Computed values

r2SCAN run on W₂CuGaAl₄ (P222₁) finished: rigidity modulus = 114 GPa, modulus of elasticity = 278 GPa
r2SCAN+rVV10 run on Li₄CuAgSb₂ (P4̄m2) finished: rigidity modulus = 33 GPa, modulus of elasticity = 82 GPa
r2SCAN run on RaTl (Cmcm) finished: rigidity modulus = 10 GPa, modulus of elasticity = 26 GPa
r2SCAN+rVV10 run on GeAsSe (P3̄m1) finished: rigidity modulus = 25 GPa, modulus of elasticity = 61 GPa
r2SCAN+U run on Cr₂TiV₂O₁₀ (P2₁/m) finished: rigidity modulus = 69 GPa, modulus of elasticity = 176 GPa
r2SCAN+rVV10 run on LiCaGa₂ (Cmcm) finished: rigidity modulus = 34 GPa, modulus of elasticity = 80 GPa
PBEsol run on TiRuSi (P6̄2m) finished: rigidity modulus = 104 GPa, modulus of elasticity = 269 GPa
r2SCAN run on CaSO₄ (I4₁/amd) finished: rigidity modulus = 35 GPa, modulus of elasticity = 91 GPa [expt.: CaSO4 (anhydrite, Cmcm): shear modulus 34 GPa, Young's modulus 79 GPa]